DFT results

rev-vdW-DF2 gives cyclo[CH2CH2CH2CHCH] adsorbed on Si/Ti-terminated C54-TiSi2(131) (axes a < b < c) a ZPE change on adsorption of 0.02 eV, a net Bader charge of the adsorbate of -1.27 e, a work function shift on adsorption at 1 adsorbate per 1.11 nm² of -0.42 eV and a wavenumber of the stiffest harmonic adsorbate mode of 2997 cm^-1.